When hexagonal Ta₃S₄ in P6₃/m, hexagonal is calculated with GGA-PBEsol, the volume is 18.6 Å³/atom.
When tetragonal Cs₂GeF₂Cl₄ in I4/mmm, tetragonal is calculated with r²SCAN, the volume is 28.4 Å³/atom.
When orthorhombic Al₂BP₃ in Imm2, orthorhombic is calculated with DFT-LDA, the volume is 17.0 Å³/atom.
We ran r²SCAN on MgZn3Se3Te in P3m1 and found that its volume is 25.1 Å³/atom.
When rhombohedral ordered Hf₀.₇₅Zr₀.₂₅S₂ in R-3m, rhombohedral is calculated with SevenNet-l3i5+D3(BJ) (machine-learned potential), the volume is 22.2 Å³/atom.
When Ti5MnRh4 in P4/mmm is calculated with r²SCAN, the volume is 14.4 Å³/atom.
We ran GGA-PBEsol on tetragonal CeCo₂Ge₂ in I4/mmm, tetragonal and found that its volume is 15.8 Å³/atom.
When rhombohedral Au₃AgSn₃ in R-3, rhombohedral is calculated with GGA-PBEsol, the volume is 22.9 Å³/atom.